Computed values

At the DFT-LDA level, KLi5F6 (space group C2/m) (remark: doubtful) shows a hole mass (harmonic mean over directions) of 4.042 m_e.
According to PBEsol+U, tetragonal BeZn2CdTe4 (space group P-42m, tetragonal) has a hole mass (harmonic mean over directions) of 0.228 m_e.
According to vdW-DF2, monoclinic Hf2ZrSeS5 (space group Cm, monoclinic) has a hole mass (harmonic mean over directions) of 0.921 m_e.
According to r2SCAN meta-GGA, InGaScP3 (space group P63mc) has a hole mass (harmonic mean over directions) of 0.377 m_e.
According to r2SCAN meta-GGA, tetragonal Ca2OTe (space group I-42d, tetragonal) has a hole mass (harmonic mean over directions) of 1.910 m_e.
At the DFT (PBEsol) level, Ca2YAuO6 (space group Fm-3m) (remark: doubtful) shows a hole mass (harmonic mean over directions) of 1.921 m_e.
At the DFT-LDA level, orthorhombic BaSrO4 (space group Pmmm, orthorhombic) (1/1 superlattice) (remark: doubtful) shows a hole mass (harmonic mean over directions) of 0.869 m_e.
At the DFT (PBEsol) level, tetragonal RbLiMoO4 (space group I-4, tetragonal) (remark: doubtful) shows a hole mass (harmonic mean over directions) of 4.827 m_e.
At the DFT-LDA level, tetragonal Rb2TiBr2Cl4 (space group I4/mmm, tetragonal) (remark: doubtful) shows a hole mass (harmonic mean over directions) of 1.302 m_e.
At the HSE06 hybrid DFT level, Na2AcYTe4 (space group P2/m) shows a hole mass (harmonic mean over directions) of 0.467 m_e.
According to DFT (PBEsol), monoclinic Li2MgZrSe4 (space group P2/m, monoclinic) has a hole mass (harmonic mean over directions) of 0.389 m_e, a shear modulus (Hill average) of 30.03 GPa, a Young's modulus (Hill average) of 74.57 GPa, a Poisson's ratio (Hill average) of 0.241 and a longitudinal speed of sound in a polycrystal of 4.364 km/s.
According to r2SCAN meta-GGA, RbNaAg4Au2S4 (space group C2/m) has a hole mass (harmonic mean over directions) of 0.554 m_e and a highest zone-centre vibration of the computed cell of 351.5 cm⁻¹.
According to optB88-vdW, trigonal SnGeSi4 (space group P3m1, trigonal) (remark: doubtful: the gap is so narrow that the bands may be inverted) has a hole mass (harmonic mean over directions) of 0.154 m_e.
At the WC level, triclinic Al3GaS6 (space group P1, triclinic) shows a hole mass (harmonic mean over directions) of 1.381 m_e and an energy of mixing from Ga2S3 and Al2S3 in the Cc structure of 1.718 meV/atom.
According to DFT-LDA, tetragonal Na2CdSnSe4 (space group I-4, tetragonal) has a hole mass (harmonic mean over directions) of 0.447 m_e.
At the DFT-LDA level, rhombohedral Pb5SSe2Te2 (space group R3m, rhombohedral) (remark: doubtful: the gap is so narrow that the bands may be inverted) shows a hole mass (harmonic mean over directions) of 0.084 m_e.